DFT results

Within Stillinger-Weber (force field), Cd$_8$S$_4$Se$_3$Te (Pm, monoclinic) (uniaxial strain ε = +2% along [001]) is found to have a strain energy per atom of 2.992 meV atom⁻¹ and a tension-positive uniaxial stress of 1.790 GPa.
Within PBEsol, Pd$_5$Ge$_2$Si$_3$ (C2/m, monoclinic) (at 2 GPa) (remark: doubtful: the average over energy may be far from the value at the Fermi level itself, and can even change the other way) is found to have a DOS within ~0.2 eV of E$_F$ of 0.326 states/eV per atom.
TiMo4 (Fmmm) was studied in LAK, where its DOS within ~0.2 eV of E$_F$ equals 0.753 states/eV per atom.
K2OsI5Br (I4mm) was studied in HSE06, where its largest on-site spin moment equals 1.666 Bohr magnetons.
Within EAM (force field), PtAgCuAl (Pmmm) (remark: doubtful: it relaxed to a cell whose proportions differ from the given one's by over 8%) is found to have a bulk modulus K of 142 GPa.
PdCo5 (P-6m2) was studied in LDA (VWN), where its theoretical energy band gap equals 0.00 eV.
fcc titanium was studied in GFN1-xTB (tight binding), where its bulk modulus K equals 153 GPa. Experimentally, Ti (α (hcp), P63/mmc) has a bulk modulus of 107.3 GPa (298 K, derived from measured elastic constants).
Ru$_5$Ni (P$\bar{3}$m1, trigonal) was studied in SevenNet-l3i5 (machine-learned potential), where its lowest zone-centre optic mode frequency (negative when imaginary) equals 29.56 cm⁻¹.